When B3AlNAsP2 (#6) is calculated with PBEsol, the mean atomic volume is 12.1 Å³/atom.